{"compound": "dissociative electron attachment to gas-phase WF5Cl yielding WF4Cl⁻ + F", "method": "CCSD(T)//ωB97X-D3(BJ)", "remark": "not checked against measurements; a large triples correction", "thermodynamic threshold energy at 0 K [eV]": 1.96}
{"compound": "monoclinic HfO2", "space_group": "P21/c", "system": "Ni on Hf's site, in its lowest form at each charge", "method": "r2SCAN meta-GGA", "remark": "the spin is unsure; the supercell may bias an open shell's anisotropy; not checked against measurements", "lowest principal elastic dipole moment at charge 0 (positive sign: defect expands the lattice) [eV]": -10.5, "intermediate eigenvalue of the elastic dipole tensor in charge state 0 (positive for lattice expansion) [eV]": -2.4, "largest principal value of the elastic dipole tensor in charge state 0 (positive for lattice expansion) [eV]": 2.6}
{"compound": "Al2CuMg", "space_group": "Cmcm", "system": "r2SCAN structure, axes a < c < b", "method": "LAK", "Sharvin conductance per unit area through the (111) plane [×10¹⁵ S/m²]": 0.652}
{"compound": "formation of a rearranged CF3CFCF⁺ ion via e⁻ + C3F6 → CF3CFCF⁺ + F + 2e⁻ in the gas phase", "system": "parent molecule: hexafluoropropene", "method": "CCSD(T)//ωB97X-D3(BJ)", "thermodynamic threshold energy at 0 K [eV]": 12.96}
{"compound": "reaction Rh(acac)(CO)2(g) + AlI3(g) + 1/2 H2(g) → RhAl(s) + CH3CCC(CH3)O(g) + 2 CO(g) + 3/2 I2(g) + H2O(g)", "system": "acac: acetylacetonate", "method": "rev-vdW-DF2", "remark": "this method missed its lab check, putting depositions too far uphill", "reaction energy (electronic) [eV]": 3.84, "Gibbs free energy of reaction at 200 °C and 1 bar partial pressure of each gas [eV]": 1.50, "Gibbs free energy of reaction at 300 °C and 1 bar partial pressure of each gas [eV]": 1.04, "Gibbs free energy of reaction at 400 °C and 1 bar partial pressure of each gas [eV]": 0.58}
{"compound": "Pt3Ga7", "space_group": "Im-3m", "system": "relaxed using the r2SCAN functional", "method": "r2SCAN + SOC", "Sharvin conductance per unit area through the (001) plane [×10¹⁵ S/m²]": 0.426, "Sharvin conductance per unit area through the (110) plane [×10¹⁵ S/m²]": 0.404, "Sharvin conductance per unit area through the (111) plane [×10¹⁵ S/m²]": 0.405}
{"compound": "Al(CH3)2 adspecies on the Al termination of RuAl(100)", "method": "rev-vdW-DF2", "remark": "this method missed its lab check", "formation energy w.r.t. Al(s) + CH4(g) + H2(g) [eV]": 0.85}
{"compound": "amorphous SiO2 with 4.1 OH per nm²", "system": "Hf(NO3)4 adsorbed, 1.45 nm² cell, gas at 10 Pa", "method": "transition-state theory on ωB97M-V//r2SCAN+rVV10", "remark": "not checked against measurements; one patch of a glass that a learned potential made; the slab has a lower form", "log10(equilibrium coverage) of the molecularly adsorbed species at 250 °C, as a fraction of sites and with reactions neglected": -2.2}
{"compound": "Hf on Se's site in free-standing monolayer 1T-HfSe2", "method": "r2SCAN+rVV10 + SOC", "remark": "such values missed their lab check", "(+2/+1) thermodynamic transition level above the valence band edge [eV]": 0.17, "(+2/+1) thermodynamic transition level below the conduction band edge [eV]": 0.61, "ε(+2/+1) vs. vacuum [eV]": -5.54, "(-1/-2) thermodynamic transition level above the valence band edge [eV]": 1.23, "(-1/-2) thermodynamic transition level below the conduction band edge [eV]": -0.45, "ε(-1/-2) vs. vacuum [eV]": -4.48}
{"compound": "an extra Na atom in amorphous Y2Si2O7", "system": "charge +1, mean over cells' lowest sites", "method": "r2SCAN meta-GGA", "remark": "a learned potential made the glass", "atoms-in-molecules (AIM) charge on Na [e]": 0.90, "N↑ − N↓ [Bohr magnetons]": 0}
{"compound": "layer of W adatoms on the W(110) surface", "system": "surface cell area 1.14 nm²", "method": "r2SCAN+rVV10//rev-vdW-DF2", "remark": "not checked against measurements; a forced packing, past saturation", "integral formation energy per adsorbate at 15.8 nm⁻², W(s) reference [eV]": 0.64}
{"compound": "beta-Si3N4", "space_group": "P6_3/m", "system": "titanium at an interstitial site (Ti(i)), charge +1, spin 3/2, about S6 symmetry, nucleus: Si with 4 N at 1.72 to 1.76 Å, 3.47 Å from the atom with the most spin, mean of 6 alike", "method": "DD-PBE0 on HSE06 geometries", "net unpaired spin inside the atomic Voronoi polyhedron [electrons]": 0.008}
{"compound": "Cu at the Σ3 (111)[1-10] symmetric tilt grain boundary (coherent twin) in fcc Rh", "system": "substituting for Rh, 1.33 solute atoms per nm²", "method": "r2SCAN meta-GGA", "minimum Cu–Rh separation [Å]": 2.68, "Bader partial charge on the Cu solute [e]": 0.23, "normal expansion relative to the clean grain boundary [Å]": -0.01}
{"compound": "gaseous Ir(CO)", "system": "name: carbonyliridium", "method": "ωB97M-V//ωB97X-D3(BJ)", "Ir(6s) character of the hole left by vertical ionisation [%]": 50, "Ir(5d) character of the hole left by vertical ionisation [%]": 46, "√⟨r²⟩ of the orbital emptied upon vertical ionization [Å]": 1.5}
{"compound": "aqueous cleavage of the In-O bond of In(OH)2(H2O)-OIn(OH)2(H2O) (a cluster model of In2O3) by oxalic acid", "system": "with 3 extra explicit water molecules and 1 M etchant, route where the new group first attaches to the metal", "method": "ωB97M-V/SMD//B3LYP-D4", "remark": "this method missed its lab check; rough, as its top isn't a saddle; the metal has fewer neighbors than in many solids, so may react far more easily than its film; the metal may hold too few waters; ωB97M-V's barriers on metals are below measured ones; forms with a further bridge, which can be much lower, were left out", "gas-phase electronic energy component of the Gibbs free energy of activation at 25 °C [kJ/mol]": 35.6, "contribution of implicit solvation to the free energy of activation at 25 °C [kJ/mol]": 17.0, "ΔZPE term of the free-energy barrier ΔG‡ at 25 °C [kJ/mol]": 0.4, "thermal enthalpy contribution to the Gibbs free energy of activation at 25 °C [kJ/mol]": -2.2, "entropic contribution (−TΔS‡) to the Gibbs free energy of activation at 25 °C [kJ/mol]": 3.9}
{"compound": "gaseous HfF4(NHMe2)", "system": "name: (dimethylamine)tetrafluorohafnium", "method": "binary-encounter-Bethe (BEB) theory on Hartree-Fock orbitals with an ωB97M-V threshold", "remark": "not checked against measurements; Hartree-Fock's electronic state may differ from DFT's", "total ionization cross section at an incident electron energy of 100 eV [Å²]": 13.8, "total ionization cross section at an incident electron energy of 200 eV [Å²]": 12.3, "total ionization cross section at an incident electron energy of 500 eV [Å²]": 7.86, "total ionization cross section at an incident electron energy of 1000 eV [Å²]": 4.95}
{"compound": "the gas-phase dissociation AuMe(CO)⁺ → Au(CO)⁺ + CH3", "method": "ωB97M-V//ωB97X-D3(BJ)", "remark": "not checked against measurements", "ΔE of dissociation at 0 K [eV]": 1.69}
{"compound": "hydroxylated wurtzite ZnO(0001), with 5.6 bridging OH per nm²", "system": "C atom (in C2H5S; bonded to 2 H, C and S) of the adsorbed product of the step OH* + EtSH → SEt* + H2O, coverage 0.92 per nm²", "method": "HSE06 ΔSCF on r2SCAN+rVV10 geometries", "remark": "its lab check passed, but had no case like this; the slab has an unscreened polarization field; the slab's own field lowers the top's lines by roughly 0.2 eV against the substrate's; the product may have lower forms", "C 1s binding energy (referenced to the vacuum level of the adsorbate-free surface, calibrated to one measured line) [eV]": 288.92}
{"compound": "gas-phase dissociation SiCl(OMe)3 → SiCl(OMe)2 + OCH3", "method": "ωB97M-V//ωB97X-D3(BJ)", "remark": "not checked against measurements", "bond dissociation energy (BDE) at 0 K [eV]": 5.26}
{"compound": "AlN (wurtzite), Hf content 6.25% of cation sites, compensating cation vacancies 2.08% of cation sites", "system": "stress-free, Al44Hf3N48 SQS supercell, one configuration, monodomain", "method": "HSE06 hybrid DFT", "remark": "not checked against measurements", "piezoelectric constant e33 [C m⁻²]": 1.73, "piezoelectric constant e31 [C m⁻²]": -0.57, "piezoelectric constant e15 [C m⁻²]": -0.32, "effective thin-film piezoelectric coefficient e31,f [C m⁻²]": -1.17}
{"compound": "perovskite-type CaHfO3", "system": "coherently strained (001) film, biaxial ε_∥ = 0%, P21/m symmetry, referred to pseudocubic axes with b ≥ a", "method": "DFT-LDA", "remark": "not checked against measurements; functionals give different space groups", "unit cell parameter a [Å]": 3.938, "cell parameter along the b axis [Å]": 3.938, "c lattice parameter [Å]": 3.942, "unit-cell volume per formula unit (V/Z) [Å³]": 61.07, "mean interoctahedral B–X–B bond angle [deg]": 144.9, "maximum deviation from 90° of the angles between lattice vectors [deg]": 2.0}
{"compound": "amorphous phase of In-Ga-Zn-O with 2:1:1 cation stoichiometry", "system": "In atom (bonded to 6 O; 3.97 Å from the defect) at interstitial H (charge -1; as H on metal; nearest metals Zn at 1.6 Å, In at 2.0 Å, In at 2.4 Å, Zn at 2.8 Å and Ga at 3.7 Å)", "method": "r2SCAN meta-GGA", "remark": "such values missed their lab check, which had only other elements; a learned potential made the glass; usually not the lowest form at this charge; includes a lasting rearrangement of the glass", "C_Q(¹¹⁵In) [MHz]": -81, "η (EFG)": 0.38}
{"compound": "aqueous oxidation of the Si-C bond of Si(OSiH3)3-CH3 (a cluster model of a low-k organosilicate) by peracetic acid", "system": "stepwise oxidation mechanism, 3 additional explicit waters, etchant concentration 1 mol/L", "method": "LC-ωPBE-D3(BJ)/SMD//B3LYP-D4", "remark": "this method missed its lab check", "G(reactant complex) − G(separated reactants) at 25 °C [kJ/mol]": 24.8, "Gibbs free energy of the intermediate (adduct) relative to the separated reactants at 25 °C [kJ/mol]": 95.3, "Gibbs energy of the second transition state relative to the separated reactants (C-O forms, Si-C breaks, O-O breaks and H transfer, 25 °C) [kJ/mol]": 192.0, "ΔG_PC relative to isolated reactants (T = 25 °C) [kJ/mol]": -311.4}
{"compound": "an O vacancy with added F near the interface of amorphous SiO2 on amorphous InGaZnO4 (model 2)", "system": "6.6 Å into the amorphous InGaZnO4 from interface 1", "method": "r2SCAN meta-GGA", "remark": "one site in one model; a nearby site is lower; a lower state of another sort isn't counted; a lower structure may be missing; not checked against measurements", "energy to release F to an interstitial site 7.0 Å into amorphous InGaZnO4, Fermi level at the VBM of amorphous InGaZnO4 [eV]": 2.31, "F binding energy relative to interstitial F 7.0 Å into a-InGaZnO4, positive if bound, E_F at midgap of a-InGaZnO4 [eV]": 2.85}
{"compound": "clean α-Al2O3(0001) surface", "system": "surface Al atom (bonded to 5 O; 0.7 Å below the adsorbate-free surface's top heavy atom) beside reacted InMe3 (split into CH3In (on O) and 2 × CH3 (on Al)), 0.73 nm⁻² coverage", "method": "r2SCAN ΔSCF on r2SCAN+rVV10 geometries", "remark": "its lab check passed, but had no case like this; its calibration, in a metal, may not carry over; other products may be lower", "Al 2p3/2 binding energy (referenced to the vacuum level of the adsorbate-free surface, calibrated to one measured line) [eV]": 78.54}
{"compound": "dissociative electron attachment to gas-phase FeBr2(CO)2 yielding FeBr(CO)2⁻ + Br", "method": "PBE0-D3(BJ)//ωB97X-D3(BJ)", "remark": "not checked against measurements", "thermodynamic threshold energy at 0 K [eV]": 0.61}
{"compound": "Al", "space_group": "Fm-3m", "system": "substitutional-interstitial Si-H pair (Si on the Al site), 108-atom host supercell, defects separated by 1.91 Å, no host atom adjacent to both, 3 aluminum atoms next to the hydrogen", "method": "r2SCAN meta-GGA", "d_min(H-Al) [Å]": 1.86}
{"compound": "Ir", "space_group": "Fm-3m", "system": "freestanding nanowire (growth direction [111], diameter 0.81 nm), 24 atoms in one repeat length", "method": "PBEsol on rescaled r2SCAN geometries", "remark": "not checked against measurements", "E − E_bulk per atom at 0 K [eV atom⁻¹]": 1.536, "(E − E_bulk)/A at 0 K (A the nominal surface area) [J/m^2]": 3.52}
{"compound": "WSi2", "system": "step edge parallel to [3-31] between (110) terraces, C11b structure, unreconstructed, one layer high, from the vicinal (2 1 -3) surface with terraces 3.4 Å wide", "method": "GGA-PBEsol", "relaxation-induced lowering of the step energy E_step per repeat unit along the edge [meV]": 217, "number of missing neighbors within 3.13 Å per step period, in excess of those of the terraces": 6, "translational period parallel to the ledge [Å]": 7.84, "step height [Å]": 2.27}
{"compound": "magnesium and niobium co-doped zinc blende GaN, 33.3 at.% Mg and 16.7 at.% Nb on the cation sublattice", "system": "unstressed, disorder represented by a single Ga24Mg16Nb8N48 quasirandom cell", "method": "HSE06 on r2SCAN+rVV10 geometries", "remark": "this method missed its lab check", "computed E_g (counting any defect levels) [eV]": 1.59}
{"compound": "one Fe atom on free-standing monolayer 1T-PtS2 with one S vacancy in the upper face", "method": "r2SCAN+rVV10", "remark": "this method missed its lab check", "energy of the transition state for crossing the sheet, with the free atom as zero [eV]": -2.45, "E_TS for penetration vs. bulk Fe [eV]": 2.43, "transition-state energy of through-layer migration, adatom on the pristine layer as reference [eV]": -0.06}
{"compound": "clean Cu(100)", "system": "ordered monolayer of the phosphonic acid C8H19O3P (R-PO(OH)2 → RPO3H* + ½ H2, R = octyl), Γ = 5.26 molecules nm⁻², 2/cell", "method": "rev-vdW-DF2", "remark": "not checked against measurements; a proton has passed between the heads, so the equation gives their average form", "grafting energy per molecule from the vapour onto the ungrafted surface (favourable when negative) [eV]": -2.29, "ΔE_rxn per unit area (vs uncoated surface + gas, negative if exothermic) [eV/nm²]": -12.1}